Q: What does harmonic transition-state theory on r2SCAN+rVV10//rev-vdW-DF2 give for the elementary step HCOOH* → HCO* + OH* over Ir(111) at an (EtCp) precoverage of 1.2 per nm² (cell cross-section 1.61 nm^2) (remark: the same calculation in rev-vdW-DF2 missed its lab check on clean surfaces' barriers)?
A: The base-10 logarithm of the forward reaction rate constant in s⁻¹ at 200 °C is 9.7, the base-10 logarithm of the forward reaction rate constant in s⁻¹ at 300 °C is 10.0, the base-10 logarithm of the forward reaction rate constant in s⁻¹ at 400 °C is 10.2 and the log10 of the reverse rate coefficient in s⁻¹ per surface site at 300 °C, for unit coverages of the reacting species is 9.4.

Q: What does r2SCAN+rVV10 give for the reaction N-H* + Sn(iPr)(NMe2)3 → N-Sn(iPr)(NMe2)2* + HNMe2 (first ligand exchange) on β-Si3N4(0001) with 6.0 NH2 and 6.0 NH per nm² (1.50 nm² cell) (remark: not checked against measurements)?
A: The initial-state adsorption energy ΔE_ads (negative if energetically favourable) is -0.94 eV, the reaction energy from separated reactants to separated products is -0.60 eV, the energy of the separated products relative to the separated reactants for the best site identified is -0.71 eV and the net energy change for adsorption plus surface reaction, starting from separated reactants and excluding product desorption is -0.21 eV.

Task: estimate the DD-PBE0 on HSE06 geometries result for a pair made of lanthanum incorporated on the zirconium sublattice and nitrogen incorporated on the oxygen sublattice (La_Zr–N_O) in ordered Hf0.5Zr0.5O2 (Pc) (polar orthorhombic phase, Hf and Zr in alternate (001) planes, charge +1, spin 1/2, on the O site with 2 Hf and 2 Zr at a mean 2.19 Å, about C1 symmetry, nucleus: Hf with 7 O at 1.99 to 2.45 Å and 1 N at 2.14 Å, 2.14 Å from the atom with the most spin) (remark: the isotropic part lacks core polarization).
Answer: ¹⁷⁷Hf isotropic hyperfine parameter a_iso -16.7 MHz and axial part (A∥ − A_iso)/2 of the ¹⁷⁷Hf hyperfine tensor -0.43 MHz

Task: estimate the PBE0-D3(BJ)/SMD//B3LYP-D4 with no outer waters and a literature proton hydration energy result for the single-electron reduction of neutral [Cu(C4H5NO4)(H2O)2] to [Cu(C4H5NO4)(H2O)]⁻ with dissociation of H2O (aq) (ligand, in any protonation state: L-aspartate) (remark: the same calculation in ωB97M-V/SMD missed its lab check; the method's mean absolute error on like measurements is 0.38 V).
Answer: standard reduction potential vs. SHE -0.01 V

Task: estimate the HSE06 result for a dangling bond on a Si atom bonded to three N, with F added, near the interface of Si3N4 on GaN(1-100) (4.5 Å deep in a-Si3N4, measured from interface 1) (remark: one site in one model; shallow levels aren't counted; a lower structure may be missing).
Answer: stable charge state for E_F from E_V to E_C in GaN 0.00 e

Task: estimate the r2SCAN+rVV10 on rev-vdW-DF2 geometries result for an ordered monolayer of the sulfonic acid C10H5F17O3S (R-SO3H → RSO3* + H*, R = 1H,1H,2H,2H-perfluorodecyl, H* on a surface anion) on bare rutile TiO2(110) (remark: this kind of calculation missed its lab check; sensitive to the slab's thickness).
Answer: surface density that minimises the energy per adsorbed molecule (2.09, 2.61 and 3.49 compared) 2.09 molecules/nm²

Q: What does r2SCAN+rVV10//rev-vdW-DF2 give for the reaction Ru(C6H6)(chd)* → Ru(cyclo[CH2CHCHCHCHCH])(C6H6)* + H* on Ru(10-15) precovered with 1.2 chd per nm² (1.69 nm² cell, chd: 1,3-cyclohexadiene) (remark: the same calculation in rev-vdW-DF2 missed its lab check on clean surfaces' barriers; DFT didn't follow the whole path; the clean surface's value is doubtful)?
A: The transition-state energy relative to that on the clean surface, both referenced to the gas phase is 0.92 eV.

Q: What does BEEF-vdW on rev-vdW-DF2 geometries give for an ordered monolayer of the amine C10H6F17N (R-NH2 → RNH2*, R = 1H,1H,2H,2H-perfluorodecyl) on bare Ni(111) (3.21 molecules per nm², 1 per cell) (remark: not checked against measurements)?
A: The SAM formation energy per molecule vs the unfunctionalized surface and gas-phase precursor (negative if exothermic) is -1.38 eV and the bare-surface work function Φ_0 is 5.28 eV.

Q: What does r2SCAN+rVV10 give for F-covered Si(111) at 19.5 F atoms/nm², starting from the clean (2×2) reconstruction with adatoms and rest atoms (1.53 nm^2 surface supercell) (remark: a rebuilt layer, which a real surface needn't reach)?
A: The mean Bader charge on the unmodified surface, lifted Si bonded to 3 added F is 0.28 e, the Si–Si distance prior to modification, averaged over the intact back bonds of a lifted surface Si that ends up bound to 3 added F is 2.403 Å and the mean Si–Si back-bond length after modification (intact bonds, lifted surface Si bound to 3 added F) is 2.317 Å.

Task: estimate the rev-vdW-DF2 result for SiH3N(CH3)2 on Ni/Si-terminated NiSi(111) in the presence of preadsorbed CO (8.6 × 10¹⁴ cm⁻²) (cell cross-section 1.16 nm^2) (remark: the surface itself rearranges).
Answer: max. C-N bond length (adsorbate) 1.46 Å, d_N–Si of the adsorbed species 1.71 Å and max. Si-H bond length (adsorbate) 1.52 Å

Task: estimate the r2SCAN+rVV10 result for the removal of one surface atom as AlCl3(g) on AlN(10-10) whose top Al and N atoms carry one OH and one H respectively, after adsorbing 6.5 HCl per nm² (0.93 nm^2 surface supercell) (remark: not checked against measurements; a rebuilt layer, which a real surface needn't reach; an upper bound; the starting surface has a lower form).
Answer: E_removal (easiest site found, any ligands from the surface) 3.63 eV

Task: estimate the HSE06 result for substitutional C on an O site with added F near the amorphous HfO2/amorphous InGaZnO4 interface (0.9 Å deep in a-InGaZnO4, measured from interface 1) (remark: one site in one model).
Answer: integrated spin density in charge state +1 0.00 μB

Q: What does TASK give for a C vacancy near the interface of SiO2 on 4H-SiC(11-20) (0.7 Å into the 4H-SiC from interface 1, at a site bonded to 4 Si) (remark: one site in one model; shallow levels aren't counted; the defect moves or rebonds away from this site; includes a wider rearrangement of the stack)?
A: The stable charge state q at E_F = E_V (4H-SiC) is 2 e and the equilibrium charge state at E_F = E_C in 4H-SiC is -2 e.

Task: estimate the r2SCAN result for Nb diffusion along the coincidence interface of Cu(111) with β-Si3N4(0001) (9:1 lattice match, 0° rotation, strains of -0.3% and -0.3% in Si3N4) (remark: this method missed its lab check; an idealized interface; may depend on the cell's width).
Answer: E_m(Nb_i) along [-101], interstitial or interstitialcy 1.26 eV and E_m(Nb_i) along [1-21], interstitial or interstitialcy 1.26 eV

Task: estimate the r2SCAN+rVV10 result for 4H-SiC(0001) with one H on each top Si atom, after adsorbing 3.1 HCl per nm² (0.98 nm^2 surface supercell) (remark: a rebuilt layer, which a real surface needn't reach; from a provisional projection; on the hexagonally stacked one of this polytype's two terraces).
Answer: bond-averaged H-C ICOHP for added H atoms with C coordination number 1 -8.13 eV and mean BO(H–C) by ICOBI, added H bonded to 1 C 0.93

Task: estimate the r2SCAN with semicore states result for an O atom (bonded to 4 Zn at 1.87 to 1.96 Å) in amorphous Ga-Zn mixed oxide with a molar Ga-to-Zn ratio of 1:5 (defect-free, melt-quenched sample 6) (remark: such values missed their lab check; a learned potential made the glass).
Answer: nuclear quadrupole coupling constant C_Q of ¹⁷O -1.55 MHz